DFT results

With HSE06 hybrid DFT, we obtain for Ag2CaN2Rh2Sr3 (Fmmm) a v_t (polycrystal) of 2.501 km s⁻¹ and a Debye temperature from elastic constants of 297.5 K.

Calculations on the SbSiV (100) surface (P4/nmm) (7.0 Å slab) with r²SCAN+rVV10 yield a total magnetic moment per atom of 0.33 μB per atom.